Simulation summary

Al5Ni in Cmmm, #65, V_{Al} (q = 0) center (site 1 of 3), in the aluminum-rich limit, using a cell of 36 atoms
functional: MACE-MPA-0 (machine-learned potential)
defect formation energy: 0.14 eV

Ti5HfC3N3 in Pm, #6, N_{C} (q = 0) center (site 2 of 3), 24-atom supercell, referenced to the pure elements
functional: PET-OMAD-S (machine-learned potential)
defect formation energy: -2.09 eV

GeSi2O6 in C2, #5, V_{Ge} (q = 0) center, 36-atom supercell, referenced to the pure elements
functional: r2SCAN meta-GGA
remark: doubtful: it includes the strain energy of another functional's geometry
defect formation energy: 12.69 eV

In3GaN4 in R3m, neutral N vacancy (site 1 of 4), 32-atom cell, from the pure elements
functional: PET-OMat-S+D3(BJ) (machine-learned potential)
defect formation energy: 1.10 eV

FeB-type HfSi, V_{Hf} (q = 0) center, in the silicon-rich limit, using a cell of 32 atoms
functional: DFT (PBEsol)
defect formation energy: 1.96 eV

TiNbSr2O6 in P4/mmm, #123, V_{O} (q = 0) center (next to 2 Ti), 30-atom supercell, referenced to the pure elements
functional: DFT (PBE)
remark: doubtful: it includes the strain energy of another functional's geometry
defect formation energy: 5.87 eV

L1₁-ordered CuPt, Cu_{Pt} (q = 0) center, in the copper-rich limit, using a cell of 32 atoms
functional: DFT (PBEsol)
remark: doubtful: it includes the strain energy of another functional's geometry
defect formation energy: 0.22 eV

TaScC2 in R-3m, #166, V_{Ta} (q = 0) center, 28-atom supercell, referenced to the pure elements
functional: DFT (PBE)
remark: doubtful: it includes the strain energy of another functional's geometry
defect formation energy: 9.38 eV

GaAlN2 in P3m1, #156, H_{i} (q = 0) center, 36-atom supercell, referenced to the pure elements
functional: DFT-LDA
defect formation energy: 3.09 eV

C15 Pt2Ca, B_{i} (q = 0) center, in the calcium-rich limit, using a cell of 24 atoms
functional: DFT (PBEsol)
remark: doubtful: it includes the strain energy of another functional's geometry
defect formation energy: 1.40 eV

PbCdSe2 in P3m1, neutral Cd-on-Pb antisite (site 2 of 2), 32-atom cell, from the pure elements
functional: r2SCAN+rVV10
remark: doubtful: it includes the strain energy of another functional's geometry
defect formation energy: 0.34 eV

Ru2YSi2 in I4/mmm, #139, V_{Si} (q = 0) center, 25-atom supercell, referenced to the pure elements
functional: DFT (PBEsol)
defect formation energy: 4.78 eV

ZrMoS4 in P-6m2, neutral S-on-Mo antisite, 24-atom cell, from the pure elements
functional: DFT-LDA
remark: doubtful: it includes the strain energy of another functional's geometry
defect formation energy: 4.50 eV

BiKS2 in R-3m, #166, V_{S} (q = 0) center, 28-atom supercell, referenced to the pure elements
functional: r2SCAN meta-GGA
defect formation energy: 2.46 eV

CrWO4 in P-421m, #113, Li_{i} (q = 0) center, 24-atom supercell, referenced to the pure elements
functional: DFT (PBEsol)
defect formation energy: -0.95 eV

SiGe in Amm2, #38, V_{Ge} (q = 0) center (next to 2 Ge and 2 Si), -1.2% equibiaxial strain in (100) ∥ cubic {110}, supercell size: 32 atoms, μ at the Ge-rich limit
functional: DFT (PBE)
defect formation energy: 2.78 eV